Simulation summary

Crystal	Space group	System	Method	Volume [Å³/atom]
TiIn₂Sn	No. 139	-	r2SCAN meta-GGA	21.3
ZnFeO2	Pmc21	-	r2SCAN+U	12.2
NbWS₅	No. 11	-	r2SCAN+rVV10	21.3
BaSrBiF₇	No. 19	non-spin-polarized	r2SCAN meta-GGA	16.0
Co₆Pd₃Se₈	No. 166	-	r2SCAN meta-GGA	18.7
La₅YGe₄	No. 123	-	r2SCAN meta-GGA	27.0
KCrVOS₂	No. 74	-	r2SCAN meta-GGA	18.0
Np₃Si	No. 139	-	r2SCAN meta-GGA	21.2